| Crystal | Space group | System | Method | Remark | Result |
|---|---|---|---|---|---|
| half-monolayer (2×1) phase of O in triply coordinated sites on Mo(110) | - | surface Mo atom (bonded to O and 10 Mo, and to Cl of the adsorbate; 1.1 Å below the adsorbate-free surface's top heavy atom; one of 2 alike) beside reacted Si(nPr)Cl3 (split into C3H7Cl2Si (on O) and Cl (on Mo)), coverage 0.89 × 10¹⁴ cm⁻² | r²SCAN on r²SCAN+rVV10 geometries | other products may be lower | Bader charge on Mo in the ground state 0.48 e; q_Bader(Mo) with the core hole (hole charge included) 0.04 e; initial-state Mo 3d5/2 CLS range over like atoms (max − min) 0.06 eV |
| otherwise H-covered 4H-SiC(000-1) with bilayer steps | - | reaction N2(g) → N2* (addition to dangling bonds; one N atom bonds to each site) at an atom of a step's edge and a top atom bonded to it (bare Si and bare C), 2.62 nm² cell | transition-state theory on rev-vdW-DF2//r²SCAN+rVV10 | r2SCAN+rVV10 missed its lab check on barriers | common logarithm of the barrier-crossing frequency per free site, in s⁻¹, from the gas at 1 Torr and 1100 °C -1.7; common logarithm of the barrier-crossing frequency per free site, in s⁻¹, from the gas at 1 Torr and 1350 °C -1.0; common logarithm of the barrier-crossing frequency per free site, in s⁻¹, from the gas at 1 Torr and 1600 °C -0.6 |
| Os | P63/mmc, no. 194 | unsupported (11-20) film with a thickness of 0.41 nm, made, 3 atomic layers thick, [1-100] transport direction, T = 300 K | PBEsol + non-self-consistent spin-orbit coupling on rescaled r²SCAN geometries | not checked against measurements; functionals differ widely on its moments | ballistic electrical conductance per unit transverse length 4.19 G₀/nm; G_ballistic/A 0.793 ×10¹⁵ S/m²; area-normalized ballistic conductance relative to bulk 0.726; conductivity normalised by its bulk value at the same constant τ 0.245 |
| CHNH2_ads on ruthenium (10-11) | - | - | rev-vdW-DF2 | this method missed its lab check | E_form (ref. CH4(g), NH3(g), H2(g)) 0.21 eV |
| Al2Y | Fd-3m, no. 227 | (001)-oriented single crystal, current direction [110], completely diffuse boundary scattering at the surfaces | r²SCAN + a Boltzmann size-effect model | not checked against measurements; its bulk resistivity comes from a calculation that missed its lab check | ρ(295 K) of a square wire, w = h = 5 nm 60.2 micro-ohm cm; ρ(295 K) of a square wire, w = h = 10 nm 44.8 micro-ohm cm; ρ(295 K) of a square wire, w = h = 20 nm 36.4 micro-ohm cm |
| the reaction SiICH3* → SiCH3* + I* on Si-terminated PtSi(011) (axes b < a < c) | - | - | harmonic transition-state theory on optB88-vdW//rev-vdW-DF2 | the same calculation in rev-vdW-DF2 missed its lab check on barriers | log10(k_f/s⁻¹) at 200 °C 11.3; log10(k_f/s⁻¹) at 300 °C 11.5; log10(k_f/s⁻¹) at 400 °C 11.6; log10 of the backward rate constant in site⁻¹ s⁻¹ at 300 °C and unit coverages 7.7 |
| a-SiO2 (4.1 OH/nm²) | - | band of the C-H stretch of CH2 bonded to C and N (the lower in wavenumber of 2 such; one mode per cell) at the reacting site before the step O-H* + O-Hf(NEtMe)3* → (O)2Hf(NEtMe)2* + HNEtMe (earlier: Hf(NEtMe)4 binds at O-H and loses NEtMe as HNEtMe), lateral cell size 1.5 nm² | rev-vdW-DF2 | not checked against measurements; one small patch, and a learned potential made the glass | IR intensity per cell with the field normal to the surface 22 km/mol |
| ionization of [Zn(H2O)6]²⁺ in water to H⁺ and the conjugate base [Zn(OH)(H2O)5]⁺ | - | - | DLPNO-CCSD(T)/CBS//B3LYP-D4 plus ωB97M-V/SMD solvation with no outer waters and a literature proton hydration energy | the same calculation in ωB97M-V/SMD missed its lab check; the method's mean absolute error on like measurements is 4.4 log units | pK_a at 25 °C 9.3 |